DFT results

| Compound | Space group | Theory | Magnetic moment per atom [μB/atom] |
|---|---|---|---|
| ZnPd5P | P4/mmm, tetragonal | DFT-r2SCAN | 0.00 |